According to HSE06, polar orthorhombic (Pca21) HfO2 with Er on 6.25% of the cation sites and compensating vacancies on 1.56% of the O sites (stress-free, one quasi-random Hf30Er2O63 cell) (remark: not checked against measurements) has a one third of the trace of the optical dielectric tensor of 4.36. At the PBEsol on rescaled r2SCAN geometries level, a free-standing 1.79 nm thick (100) film of NiSi₂ (nickel disilicide) in Fm3̄m, No. 225 (13 atomic planes thick, silicon outermost on each side) (remark: not checked against measurements) shows an energy per atom relative to the bulk crystal at 0 K (excess atoms referenced to diamond-structure Si) of 0.136 eV per atom and a 0 K surface excess energy per nominal area with a diamond-cubic silicon reservoir for off-stoichiometric atoms of 1.50 J m-2. At the HSE06 on r2SCAN+rVV10 geometries level, tetragonal (P42/nmc) ZrO2 with Al on 6.25% of the cation sites and compensating vacancies on 1.56% of the O sites (clamped to the polar phase's (001) plane at 0% biaxial strain, in its own lowest orientation, one quasi-random Zr30Al2O63 cell) (remark: not checked against measurements) shows a calculated band gap Eg (counting any defect levels) of 5.36 eV. According to r2SCAN+rVV10, TiN(111), with a full layer of O in the places of the next N (0.93 nm² supercell) has an electronic work function of 5.63 eV. According to rev-vdW-DF2, the band of the Hf-O stretch of O bonded to Hf and Si (mixed with the motion of the slab's own bonds; one mode per cell) at the reacting site after the step O-H* + Hf(NEtMe)4 → O-Hf(NEtMe)3* + HNEtMe on Si(100)-(2×1), with one OH and one H on each dimer, and every OH on the same side of the row (1.2 nm² cell) (remark: the product may have lower forms) has a wave number (harmonic) of 455 cm⁻¹. At the rev-vdW-DF2 level, subsurface interstitial B under the Al-terminated RuAl(100) surface (1.4 B atoms/nm², most stable site up to 2.15 Å deep) (remark: metastable, as a structure with a displaced host atom lies lower) shows a lowest of three vibrational eigenfrequencies with only the B atom free to move of 402 cm⁻¹, a B vibrational frequency (second highest of three modes, frozen lattice) of 403 cm⁻¹ and a highest of the three vibrational frequencies of B (host atoms fixed) of 820 cm⁻¹. According to PBEsol, wurtzite-structure GaN with 33.3% of its cation sites occupied by Y (σ = 0, Ga₃₂Y₁₆N₄₈ SQS (one configuration), homogeneous P reversal, wurtzite → h-BN-like → inverted wurtzite) has a switched charge density along c divided by two (Ps) of 106.0 μC/cm2. At the HSE06 on r2SCAN+rVV10 geometries level, layered hexagonal (held flat) GaN with Yb on 16.7% of the cation sites (stress-free, one quasi-random Ga40Yb8N48 cell) (remark: not checked against measurements; 4f levels left out) shows a VBM position with the wurtzite VBM as zero, anion-aligned of 0.73 eV and a CBO with respect to the wurtzite phase (anion-aligned, positive if higher than in wurtzite) of -0.10 eV. According to r2SCAN+rVV10, the etch reaction NiCl2(s) + 2 iPrOH(g) → Ni(OiPr)2(g) + 2 HCl(g) of bulk NiCl2 in R-3m has a total reaction energy per atom removed of 3.94 eV. At the PBEsol level, Ga on W's site at the 1/2⟨111⟩ edge dislocation in W (wolfram) in Im3̄m, No. 229 (dislocation with b = 1/2⟨111⟩ lying along ⟨112⟩ in the (110) slip plane, defect–image distance 7.7 Å along the line) (remark: the same calculation in r2SCAN missed its lab check) shows a segregation energy to the dislocation, sign chosen so that positive means attraction of 1.03 eV. According to rev-vdW-DF2//r2SCAN+rVV10, the reaction PhCOOH → C7H5O2* + H* (by C-H scission; PhCOOH = benzoic acid) on clean (0001) surface of ruthenium (surface cell area 1.01 nm²) (remark: not checked against measurements) has a ΔEr for forming the adsorbed products from the non-interacting reactants of -2.56 eV. At the r2SCAN level, Si on B's site next to interstitial H in BN in F-43m (in its lowest form at each charge) (remark: the pair may not be bound; not checked against measurements) shows a (2+/0) transition level above the valence band of 1.89 eV, a rate of change with pressure of ET − EV for the (+2/0) level of -7 meV/GPa and a pressure dependence of the (+2/0) level depth below EC, d(EC − ET)/dP of 10 meV/GPa.